First-principles data

Crystal, Symmetry, Functional, Remark, Optical absorption edge at 1 μm⁻¹ (direct transitions only) [eV], Computed blueshift of the absorption onset from the bandgap [eV], Optical absorption edge at 10 μm⁻¹ (direct transitions only) [eV], Direct contribution to the absorption coefficient at 589 nm [per μm], Ideal solar cell efficiency for a 0.5 μm thick absorber with direct absorption only [%]
Pb3P6O6N8, P-3, r²SCAN shifted to the HSE06 gap, -, 4.94, 0.92, 5.32, 0.00, 0.0
C7H6ClNO4S, P-1, r²SCAN+rVV10 shifted to the HSE06 gap, -, 3.88, 0.09, 3.95, 0.00, 0.1
Cs2LiLa(BO3)2, Pbcm, r²SCAN shifted to the HSE06 gap, -, 6.38, 0.30, 7.02, 0.00, 0.0
Sr3RbBr7, C2/m, r²SCAN+rVV10 shifted to the HSE06 gap, -, 5.45, 0.32, 6.26, 0.00, 0.0
La6Al2GeS14, P3, r²SCAN shifted to the HSE06 gap, -, 3.30, 0.35, 3.80, 0.00, 2.2
SrZnC2N4, Cmcm, r²SCAN shifted to the HSE06 gap, -, 4.75, 0.40, 5.89, 0.00, 0.0
SnMoF5, C2/c, r²SCAN+U shifted to the HSE06 gap, -, 4.19, 0.34, 4.70, 0.00, 0.0
C2H8N5O3P, P21/c, r²SCAN+rVV10 shifted to the HSE06 gap, -, 5.59, 0.17, 5.73, 0.00, 0.0
Na2TlInF6, R3, r²SCAN shifted to the HSE06 gap, -, 5.52, 0.28, 5.88, 0.00, 0.0
CaSeO4, Cmcm, r²SCAN shifted to the HSE06 gap, -, 6.66, 0.73, 7.01, 0.00, 0.0
C16H17NO6, P-1, r²SCAN+rVV10 shifted to the HSE06 gap, -, 3.03, 0.06, 4.22, 0.00, 2.2
BiHgF5, C2/c, r²SCAN shifted to the HSE06 gap, -, 4.93, 0.36, 5.41, 0.00, 0.0
alpha-SrGeP2O8, -, r²SCAN shifted to the HSE06 gap, -, 7.11, 0.61, 7.72, 0.00, 0.0
olivine CoLiPO4, -, r²SCAN+U shifted to the HSE06 gap, -, 5.16, 0.60, 6.49, 0.00, 0.0
C16H15FN2O4, P-1, r²SCAN+rVV10 shifted to the HSE06 gap, -, 4.18, 0.01, 4.28, 0.00, 0.0
MnGe2Cl6, C2/m, r²SCAN+U+rVV10 shifted to the HSE06 gap, -, 3.98, 0.12, 4.63, 0.00, 0.0
KBrF2, R-3m, r²SCAN shifted to the HSE06 gap, -, 5.77, 1.46, 6.93, 0.00, 0.0
Mg(ClO3)2·2H2O, P21/c, r²SCAN+rVV10 shifted to the HSE06 gap, -, 7.43, 0.16, 7.57, 0.00, 0.0
InNdCaBr6, P-31c, r²SCAN+rVV10 shifted to the HSE06 gap, 4f levels left out, 3.87, 0.26, 4.04, 0.00, 0.1
Na2ClF, P4/nmm, r²SCAN shifted to the HSE06 gap, -, 6.50, 0.03, 6.98, 0.00, 0.0
CH5MnO4P, Pnma, r²SCAN+rVV10 shifted to the HSE06 gap, -, 5.68, 0.54, 8.08, 0.00, 0.0
ScPS4, P-1, r²SCAN+rVV10 shifted to the HSE06 gap, -, 2.92, 0.19, 3.66, 0.00, 4.7
Dy2LiRbO4, Cmcm, r²SCAN shifted to the HSE06 gap, 4f levels left out, 5.58, 0.49, 6.00, 0.00, 0.0
C24H22O4, P-1, r²SCAN+rVV10 shifted to the HSE06 gap, -, 4.07, 0.04, 4.20, 0.00, 0.0